Simulation summary

Task: estimate the PET-MAD-S 1.6 (machine-learned potential) result for TiNb2TaC4 [#10] (+3.6% axial strain in the [010] direction) (remark: without LO-TO splitting).
Answer: highest-frequency Γ mode without LO–TO splitting 669 cm-1

Task: estimate the PET-OMat-S (machine-learned potential) result for AlSnTe2 [#123] (with the lattice vectors of InSnTe2) (remark: without LO-TO splitting).
Answer: highest-frequency Γ mode without LO–TO splitting 74 cm-1